Calculated properties

GW (G₀W₀@HSE06) run on diamond cubic Si finished: calculated max. energy gap near E_F = 1.158 eV, calculated gap between the highest occupied and lowest unoccupied levels = 1.158 eV; vs experiment: band gap 1.14 eV (diamond, 298 K)
PBEsol run on Ti4TaRu3Al2 (P4mm) finished: bulk modulus K = 168 GPa
PET-OMAD-S (machine-learned potential) run on Sc5GeSe2S3 (C2/m) finished: shear modulus (VRH average) = 47.95 GPa, VRH Young's modulus = 118.1 GPa, frequency of the highest optical mode at Γ in the computed cell = 297.7 cm^-1, enthalpy of mixing ΔH_mix from the C2/m end members Sc5GeSe5 and Sc5GeS5 = 11.97 meV per atom, Voigt-Reuss-Hill Poisson ratio ν_VRH = 0.231, aggregate compressional wave velocity V_P = 5.741 km s⁻¹
r²SCAN-L run on La2Pt2In (P4/mbm) finished: R at 589 nm = 47.16 %, real part of the complex refractive index at 589 nm = 2.644, optical extinction coefficient at a wavelength of 589 nm = 2.596, real part of the complex refractive index at 193 nm = 1.159, optical extinction coefficient at a wavelength of 193 nm = 2.160
optPBE-vdW run on CaSc2Pd2(100) surface (P4/mbm), slab thickness = 7.8 Å finished: work function φ = 3.65 eV
SOGGA11 run on Ca2IrPt3Al4 (C222), gallium incorporated on the aluminum sublattice (site 1 of 3), substituted fraction x = 1/12 (remark: doubtful: it includes the strain energy of another functional's geometry) finished: energy of substitution = 0.57 eV
SOGGA run on La2PtNi4Sb3 (C222), As substituting for Sb (5-fold site), 1 in 9 (remark: doubtful: it includes the strain energy of another functional's geometry) finished: energy of substitution = -0.64 eV
HSE06 run on B2 IrAl, lead incorporated on the aluminum sublattice, doped with 12.5% lead finished: DOS within ~0.4 eV of E_F = 0.484 states/eV per atom
HSE06 run on spinel Mg2VO4, phosphorus incorporated on the oxygen sublattice, substituted fraction x = 1/16 finished: DOS within ~0.4 eV of E_F = 0.001 states/eV per atom, total magnetization of the cell = 3 μB, highest spin moment of any atom = 0.840 μB
PET-OMAD-S (machine-learned potential) run on ordered Y4CSe1.5S0.5 (C2/m) finished: bulk modulus K = 67 GPa
r²SCAN+rVV10 run on Ti3Cu2O (P4_132), nickel incorporated on the copper sublattice, substituted fraction x = 1/8 finished: DOS within ~0.4 eV of E_F = 0.907 states/eV per atom
vdW-DF-cx run on HfMoCN (P31m), indium incorporated on the molybdenum sublattice (3-fold site), substituted fraction x = 1/9 finished: DOS within ~0.4 eV of E_F = 0.332 states/eV per atom
PBEsol run on MnFe3PtPd, thin (110)-oriented layer, ≈8-Å-thick layer with the outermost Mn substituted by Ti, indices in the ordered crystal's lattice basis (remark: doubtful) finished: net spin moment = 1.09 μ_B/atom
GLLB-SC run on CoCl3 (C2/m), two-dimensional crystal, 1-layer slab finished: hole eff. mass (directional harmonic avg.) = 4.381 mₑ
HSE06 run on Al2SiS(110) surface (I-42d), slab thickness = 7.8 Å finished: ⟨d_NN⟩ = 2.365 angstrom, film thickness measured between the outermost atomic centers = 6.661 angstrom, shortest interatomic contact = 2.321 angstrom
PBEsol run on Ca2AuO2Cl (R-3m) finished: average volume per atom = 18.5 A^3/atom
r2SCAN run on Ta2MnFe (Fm-3m), (110) surface, 6.4 Å film finished: net spin moment = 0.66 μ_B/atom
r2SCAN run on CaLa3Se4 (Cmmm), neutral vacancy on the lanthanum sublattice (site 2 of 2), 32 atoms/cell finished: DOS within ~0.4 eV of E_F = 0.468 states/eV per atom
PBEsol run on Sc3Pd2Zn3 (P-62m), neutral vacancy on the scandium sublattice, 24 atoms/cell finished: DOS within ~0.4 eV of E_F = 0.654 states/eV per atom
PBEsol run on ordered W0.5Mo0.5S0.5Se1.5 (P2_1/m), two-dimensional crystal, 1-layer slab finished: calculated direct band gap = 1.570 eV
WC run on BaNiGe, thin (001)-oriented layer, ≈8-Å-thick layer with the outermost Ge substituted by Sn, indices in the ordered crystal's lattice basis finished: work function φ = 3.89 eV
TM run on Pd9NiIn2 (P4/mmm), copper incorporated on the palladium sublattice (site 3 of 4), substituted fraction x = 1/18 finished: DOS within ~0.4 eV of E_F = 0.897 states/eV per atom
PBEsol run on HgSe (P4_2/mnm), copper incorporated on the mercury sublattice, substituted fraction x = 1/16 finished: calculated gap between the highest occupied and lowest unoccupied levels = 0.000 eV
PBEsol run on Ti5Ge (Cmmm) finished: ΔH_f = -0.29 eV per atom